Simulation summary

At the r²SCAN+rVV10//rev-vdW-DF2 level, the reaction Ru(EtCp)(dmpd)* → Ru(EtCp)* + dmpd* on Ru(10-15) precovered with 11.8 H per nm² (1.69 nm² cell, dmpd: 2,4-dimethylpentadienyl) (remark: the same calculation in rev-vdW-DF2 missed its lab check on clean surfaces' barriers; the clean surface was searched harder than the layer) shows a transition-state destabilisation relative to the clean surface, both energies referenced to the gas (positive = less stable) of 1.60 eV.